Simulation summary

Task: estimate the DFT-r2SCAN result for ZrVC2 [P6_3/mmc].
Answer: shear modulus 151 GPa and Young's modulus 378 GPa

Q: What does r2SCAN+rVV10 give for Zn2InAsTe2 [P3m1]?
A: The density is 5.66 g/cm³, the energy above competing phases is 9 meV/atom and the cohesive energy is 2.81 eV/atom.

Task: estimate the DFT-r2SCAN result for HoCu4Al [Cmmm].
Answer: formation energy -0.34 eV/atom

Task: estimate the r2SCAN+rVV10 result for BaLa2O4(3 1 1) [Fd-3m].
Answer: ionization potential 3.45 eV

Task: estimate the r2SCAN+U+rVV10 result for CsMoReO7(0 0 1) [Cc] (remark: perhaps lowered by a distortion).
Answer: surface energy 0.71 J/m2

Task: estimate the DFT-r2SCAN result for Mg2Pt5Ge [Pbam].
Answer: volume 15.0 Å³/atom

Q: What does DFT-r2SCAN give for TlSrGe4N7 [P31c] (spin-paired calculation)?
A: The density is 6.63 g/cm³ and the cohesive energy is 4.22 eV/atom.

Task: estimate the r2SCAN+rVV10 result for RhZnSb [Fm-3m].
Answer: energy above competing phases 77 meV/atom and states at Fermi level 0.60 per eV per atom

Q: What does r2SCAN+rVV10 give for Rh5In4Al [C2/m]?
A: The shear modulus is 68 GPa and the Young's modulus is 182 GPa.

Task: estimate the DFT-r2SCAN result for Ti6Ge5(0 1 1) [Ibam].
Answer: surface energy 1.71 J/m2

Task: estimate the DFT-HSE06 result for Sr3MgGeTe2 [P4/nmm].
Answer: calculated least direct gap 0.08 eV and calculated band gap with spin-orbit coupling 0.00 eV

Q: What does DFT-PBEsol give for CoPt2Al2(1 0 5) [I4/mmm] (spin-paired calculation)?
A: The work function is 5.09 eV.

Q: What does DFT-r2SCAN give for the (001) surface of NaGdOs3Si3 [P4/nmm]?
A: The surface energy is 0.24 J/m2.

Q: What does DFT-r2SCAN give for Au5Zn [C2/m]?
A: The volume is 16.9 Å³/atom.

Q: What does r2SCAN+U give for Hf2TiO6 [C2/c]?
A: The magnetic moment is 0.00 μB/atom.

Q: What does r2SCAN+rVV10 give for Na17CaMg18RhBi17 [Cm]?
A: The shear modulus is 16 GPa and the Young's modulus is 39 GPa.

Task: estimate the DFT-r2SCAN result for BaHfV2O8 [C2/m].
Answer: formation energy -3.12 eV/atom

Q: What does HSE06+D3 give for Bi3InSe6 [R3m]?
A: The volume is 26.4 Å³/atom.

Task: estimate the DFT-r2SCAN result for Sr2CoRuO6 [C2/m].
Answer: formation energy -2.08 eV/atom

Task: estimate the r2SCAN+rVV10 result for Hf7Se12S2 [P-3].
Answer: density 7.29 g/cm³, energy above competing phases 58 meV/atom and cohesive energy 5.60 eV/atom

Q: What does DFT-r2SCAN give for ScHfOs2 [Fm-3m]?
A: The bulk modulus is 210 GPa.

Task: estimate the DFT-r2SCAN result for Ca2Zr3O8(1 0 0) [C2/m].
Answer: ionization potential 4.63 eV

Task: estimate the DFT-r2SCAN result for CsNb30C15O6 [Cm].
Answer: elongation of the equilibrium shape 1, flatness of the equilibrium shape 7.77, share of the equilibrium shape on its main form of face 81 %, mean surface energy of the equilibrium shape 0.70 J/m², formation energy of a 5 nm particle -0.835 eV per atom and sphericity of the equilibrium shape 0.49

Q: What does r2SCAN+rVV10 give for CdZn4Te5 [R3m]?
A: The formation energy is -0.52 eV/atom.